Simulation summary

| formula | symmetry | method | remark | enthalpy of mixing ΔH_mix from the I41/a end members YVSe4 and LuVSe4 [meV atom⁻¹] |
|---|---|---|---|---|
| tetragonal YLuV2Se8 | I-4, #82 | PBEsol | doubtful: the cell and its end members may not have kept one structure | 0.291 |